Calculated properties

At the DFT (r2SCAN) level, HfTiPd2Ni2Al2 (space group P-4m2) (1 + 1 superlattice) shows a formation energy from the elements of -0.7 eV atom⁻¹. According to MS-B86bl, monoclinic CrTi2HfC2N2 (space group Cm, monoclinic) (4/4 SL) (remark: doubtful: it includes the strain energy of another functional's geometry) has a formation energy from the elements of -1.0 eV atom⁻¹. According to DFT (r2SCAN), YScC3N6 (space group P21/m) (2 + 2 superlattice) has a formation energy from the elements of -0.9 eV atom⁻¹. According to MS-PBEl, hexagonal Ru2BC (space group P-6m2, hexagonal) (2/2 SL) has a formation energy from the elements of 0.1 eV atom⁻¹.